optB88-vdW//rev-vdW-DF2 gives the reaction Mo(CH2CHCH2)Cp(CO)2* → MoCp(CO)2* + CH2CHCH2* on Mo(321) (remark: the same calculation in rev-vdW-DF2 missed its lab check; an adsorbate's ring lies on the surface, and has nearly left its metal; DFT didn't follow the whole path) an activation barrier from the adsorbed reactant of 0.60 eV.

r2SCAN+rVV10//rev-vdW-DF2 gives NH2NH(ads) → NH2(ads) + NH(ads) on Rh(100) (remark: the same calculation in rev-vdW-DF2 missed its lab check) an activation barrier from the adsorbed reactant of 0.62 eV.

RPBE//rev-vdW-DF2 predicts that the reaction Ru(Me-amd)2(CO)2* → Ru(CH3NC(CH3)NCH2)(Me-amd)(CO)2* + H* on Ru(0001) precovered with 10.1 H per nm² (1.59 nm² cell, Me-amd: N,N'-dimethylacetamidinate) (remark: a stray imaginary mode, so a lower structure may lie near; the search may have missed a lower arrangement of the layer; the reactant is unbound in this method, so this means little) has an activation barrier from the adsorbed reactant of 0.69 eV.

r2SCAN+rVV10//rev-vdW-DF2 gives the reaction Ru(EtCp)2* → Ru(EtCp)* + (EtCp)* on Al/Ru-terminated RuAl(110) (remark: the same calculation in rev-vdW-DF2 missed its lab check; the saddle is mainly another motion than the bond's breaking; the slab's lower magnetic state isn't used) an activation barrier from the adsorbed reactant of 1.97 eV and an energy of the transition state relative to the gas-phase reactant of 0.46 eV.

r2SCAN+rVV10//rev-vdW-DF2 predicts that the reaction Co(Me-amd)2* → Co(CH3NC(CH2)NCH3)(Me-amd)* + H* on Si-terminated CoSi2(111) precovered with 2.0 Me-amd per nm² (1.49 nm² cell, Me-amd: N,N'-dimethylacetamidinate) (remark: the same calculation in rev-vdW-DF2 missed its lab check on clean surfaces' barriers; the layer rearranges into a higher form than its reference, and a lower one may exist; may be bound too weakly, as this method favours another spin) has an activation barrier from the adsorbed reactant of 0.50 eV, an energy of the transition state relative to the gas-phase reactant of -1.64 eV and an energy of the transition state less that on the clean surface, both relative to the gas of 2.01 eV.

optB88-vdW//rev-vdW-DF2 gives CCHCHCO(ads) → CHCHC(ads) + CO(ads) on Ir(100) (remark: the same calculation in rev-vdW-DF2 missed its lab check) an activation barrier from the adsorbed reactant of 0.82 eV.

optB88-vdW//rev-vdW-DF2 gives surface decomposition of HCO* to CH* + O* on the Al termination of NiAl(100) (remark: the same calculation in rev-vdW-DF2 missed its lab check) an activation barrier from the adsorbed reactant of 0.37 eV.

RPBE//rev-vdW-DF2 gives the reaction AlH3(N(CH3)3)* → AlH3* + N(CH3)3* on Al-terminated Al3Ti(110) precovered with 10.0 Cl per nm² (slab area 1.4 × 10⁻¹⁴ cm² per cell) (remark: the surface itself rearranges; an adsorbed state may be short-lived; it may split as it lands; the layer has a lower arrangement that the search missed; the barrier may be too high, as the path starts above the reactants' lowest state; the saddle has no imaginary mode on a rigid slab; the layer rearranges into a higher form than its reference, and a lower one may exist; may include a further rebuilding of the surface; the reactant is unbound in this method, so this means little) an activation barrier from the adsorbed reactant of 1.79 eV.

rev-vdW-DF2 gives the reaction Ni(dmap)2* → Ni(CH3N(CH3)CHCH(CH3)O)(dmap)* + H* on Ni/Si-terminated NiSi(111) (dmap: 1-dimethylamino-2-propoxide) (remark: this method missed its lab check; the barrier may be far too high, as the path may not begin at the reactant's lowest pose) an activation barrier from the adsorbed reactant of 2.13 eV and an energy of the transition state relative to the gas-phase reactant of -2.58 eV.